Task: estimate the RPBE on r2SCAN geometries result for Na_{i} migration in ditantalum carbide (space group P-3m1) (remark: not checked against measurements).
Answer: E_m in the (001) plane 1.81 eV, upper bound on the migration barrier for three-dimensional diffusion 4.11 eV and highest saddle-point energy along the Na diffusion path relative to bulk Na 10.32 eV

Q: What does RPBE give for diffusion of the interstitial O along the (101) twin boundary in C54 TiSi2 (axes ordered a < b < c) (remark: not checked against measurements)?
A: The E_m along [010] is 0.92 eV, the E_m along [-101] is 0.85 eV, the lowest-direction migration energy relative to bulk is 0.50 eV and the migration barrier in the easiest direction minus the bulk's, plus the segregation energy is 0.11 eV.

Task: estimate the PBEsol on r2SCAN geometries result for Sb_{i} migration in titanium monosilicide (space group Pnma) (lattice constants b < c < a) (remark: not checked against measurements).
Answer: E_m along [100] 2.13 eV, migration energy for three-dimensional diffusion 3.07 eV, highest saddle-point energy along the Sb diffusion path relative to bulk Sb 7.67 eV, ΔE (true interstitial − most stable form, on a host atom's site) 2.41 eV and activation energy for migration as a true interstitial, with no stop on a host atom's site 0.66 eV

Q: What does r2SCAN meta-GGA give for diffusion of the pair of substitutional As and a vacancy on Si sites along the Σ9 (221)[1-10] symmetric tilt grain boundary in diamond-cubic Si (with charge 0) (remark: not checked against measurements; the saddle's electronic state is unsure)?
A: The E_m along [1-10] is 1.43 eV, the lowest-direction migration energy relative to bulk is 0.29 eV and the migration barrier in the easiest direction minus the bulk's, plus the segregation energy is -0.23 eV.

Q: What does r2SCAN meta-GGA give for Mo_{i} migration in Ta5N6 (space group P63/mcm) (remark: not checked against measurements; the ideal crystal is unstable in this method; a lower path may be missing; may be a little too low, as the path may rely on the cell's periodic images)?
A: The E_m in the (001) plane is 3.96 eV, the upper bound on the migration barrier for three-dimensional diffusion is 6.69 eV and the highest saddle-point energy along the Mo diffusion path relative to bulk Mo is 6.61 eV.

Q: What does optB86b-vdW on r2SCAN geometries give for Sb migration by the interstitial mechanism in Ta4N3 (space group I4/mmm) (vacancy-ordered rock-salt structure) (remark: not checked against measurements; a lower path may be missing)?
A: The E_m in the (001) plane is 4.12 eV, the upper bound on the migration barrier for three-dimensional diffusion is 5.03 eV and the highest saddle-point energy along the Sb diffusion path relative to bulk Sb is 11.79 eV.

Q: What does PBEsol on r2SCAN geometries give for vacancy-mediated migration of Ir in gold dialuminide (space group Fm-3m) (occupying the Al lattice site, associated with a missing Al atom) (remark: not checked against measurements; activation energies built on it missed their lab check)?
A: The migration energy for three-dimensional diffusion is 1.88 eV and the peak energy of the highest impurity–vacancy exchange step, measured from the most strongly bound impurity–vacancy pair is 1.88 eV.

Task: estimate the DFT (PBEsol) result for a missing Si atom (v_{Si}) in moly disilicide (space group I4/mmm) (remark: the same calculation in r2SCAN missed its lab check on diffusion in compounds).
Answer: migration barrier perpendicular to the c axis 0.58 eV and E_m along c 1.17 eV

Q: What does PBEsol on r2SCAN geometries give for Nb_{i} migration in nickel monosilicide (space group Pnma) (short axis b, intermediate axis a, long axis c) (remark: not checked against measurements; the whole cell distorts, so it may depend on the cell's size)?
A: The E_m along [010] is 2.42 eV, the E_m in the (001) plane is 2.75 eV, the migration energy for three-dimensional diffusion is 2.75 eV, the highest saddle-point energy along the Nb diffusion path relative to bulk Nb is 4.97 eV and the activation energy for migration as a true interstitial, with no stop on a host atom's site is 1.33 eV.

Task: estimate the r2SCAN meta-GGA result for Nb_{i} migration in hafnium(III) nitride (space group Fm-3m) (remark: not checked against measurements).
Answer: migration energy for three-dimensional diffusion 1.66 eV and highest saddle-point energy along the Nb diffusion path relative to bulk Nb 12.86 eV

Task: estimate the r2SCAN meta-GGA result for Ni_{i} migration in tantalum(III) nitride (space group P-62m) (remark: not checked against measurements).
Answer: E_m along [001] 1.90 eV and migration energy for three-dimensional diffusion 3.01 eV

Task: estimate the RPBE on r2SCAN geometries result for Cr_{i} migration in dimolybdenum nitride (space group I41/amd) (remark: not checked against measurements; the host's order may not be its lowest; the perfect host can distort, which makes this less sure).
Answer: E_m along [001] 0.20 eV, migration energy for three-dimensional diffusion 0.32 eV and highest saddle-point energy along the Cr diffusion path relative to bulk Cr 4.55 eV

Task: estimate the optB86b-vdW on r2SCAN geometries result for vacancy-mediated migration of Si in tantalum diboride (space group P6/mmm) (occupying the Ta lattice site, associated with a missing Ta atom) (remark: not checked against measurements; an upper bound; activation energies built on it missed their lab check).
Answer: E_m in the (001) plane 4.44 eV, upper bound on the migration barrier for three-dimensional diffusion 6.92 eV and peak energy of the highest impurity–vacancy exchange step, measured from the most strongly bound impurity–vacancy pair 0.86 eV

Task: estimate the optB86b-vdW on r2SCAN geometries result for Ga migration by the interstitial mechanism in Mo3Si (space group Pm-3n) (remark: not checked against measurements).
Answer: migration energy for three-dimensional diffusion 1.15 eV and highest saddle-point energy along the Ga diffusion path relative to bulk Ga 7.11 eV

Task: estimate the r2SCAN meta-GGA result for diffusion of the interstitial C along the coincidence interface of Si-terminated NiSi2(111) with Si-terminated 3C-SiC(111) (9:13 coincidence cell, rotation angle 13.9°, SiC strained by 2.9% and 2.9%) (remark: this method missed its lab check; an idealized interface; some host atoms leave their sites in the lowest form).
Answer: E_m along [-101] 1.84 eV, E_m along [1-21] 1.84 eV, lowest-direction migration energy relative to bulk 1.27 eV and migration barrier in the easiest direction minus the bulk's, plus the segregation energy -0.60 eV

Q: What does r2SCAN meta-GGA give for Ca migration by the vacancy mechanism in PtAl2 (space group Fm-3m) (on Al's site, paired with a vacancy of Al) (remark: not checked against measurements; activation energies built on it missed their lab check)?
A: The migration energy for three-dimensional diffusion is 1.16 eV and the peak energy of the highest impurity–vacancy exchange step, measured from the most strongly bound impurity–vacancy pair is 1.16 eV.

Q: What does PBEsol on r2SCAN geometries give for vacancy-mediated migration of La in OsAl (space group Pm-3m) (occupying the Al lattice site, associated with a missing Al atom) (remark: not checked against measurements; an upper bound; activation energies built on it missed their lab check)?
A: The migration energy for three-dimensional diffusion is 4.72 eV and the peak energy of the highest impurity–vacancy exchange step, measured from the most strongly bound impurity–vacancy pair is 2.58 eV.

Task: estimate the HSE06 hybrid DFT result for Br migration by the interstitial mechanism in α-quartz GeO2 (space group P3121) (path: the lowest for long-range travel along one line, charge -1) (remark: not checked against measurements).
Answer: activation barrier for hopping 0.09 eV

Q: What does PBEsol on r2SCAN geometries give for Mn_{i} migration in TiTaN2 (space group I41/amd) (ordered phase of the alloy) (remark: not checked against measurements)?
A: The E_m along [100] is 0.59 eV, the migration energy for three-dimensional diffusion is 0.63 eV and the highest saddle-point energy along the Mn diffusion path relative to bulk Mn is 6.47 eV.

Task: estimate the optB86b-vdW on r2SCAN geometries result for vacancy-mediated migration of Cu in zirconium disilicide (space group Cmcm) (on Si's site, paired with a Si vacancy, axes c < a < b) (remark: not checked against measurements; activation energies built on it missed their lab check).
Answer: E_m along [001] 1.13 eV, upper bound on E_m for in-plane migration in (010) 1.19 eV, upper bound on the migration barrier for three-dimensional diffusion 1.90 eV and peak energy of the highest impurity–vacancy exchange step, measured from the most strongly bound impurity–vacancy pair 1.13 eV

Task: estimate the RPBE on r2SCAN geometries result for Ru_{i} migration in nickel disilicide (space group Fm-3m) (remark: not checked against measurements).
Answer: migration energy for three-dimensional diffusion 3.42 eV and highest saddle-point energy along the Ru diffusion path relative to bulk Ru 3.65 eV

Task: estimate the r2SCAN meta-GGA result for Y migration by the vacancy mechanism in Ni2Si (space group Pnma) (on Ni's site, paired with a vacancy of Ni, axes b < a < c) (remark: not checked against measurements; an upper bound; activation energies built on it missed their lab check).
Answer: E_m along [100] 1.66 eV, upper bound on the migration barrier for three-dimensional diffusion 1.89 eV and peak energy of the highest impurity–vacancy exchange step, measured from the most strongly bound impurity–vacancy pair 1.06 eV

Q: What does PBEsol on r2SCAN geometries give for Hf migration by the interstitial mechanism in WN (space group Pm-3m) (remark: not checked against measurements; a lower path may be missing)?
A: The migration energy for three-dimensional diffusion is 6.39 eV and the highest saddle-point energy along the Hf diffusion path relative to bulk Hf is 4.76 eV.

Q: What does RPBE on r2SCAN geometries give for vacancy-mediated migration of Y in iridium monosilicide (space group Pnma) (Ir-substitutional, in a pair with V_Ir, axes chosen so that c > a > b) (remark: not checked against measurements; the whole cell distorts, so it may depend on the cell's size; an upper bound; activation energies built on it missed their lab check)?
A: The E_m along [010] is 2.22 eV, the upper bound on E_m for in-plane migration in (001) is 2.90 eV and the upper bound on the migration barrier for three-dimensional diffusion is 3.09 eV.